First-principles data

Na2HfI6 (R-3) by r2SCAN shifted to the HSE06 gap + SOC => ordinary refractive index at 589 nm 2.25, refractive index at 589 nm for light polarized along c 2.28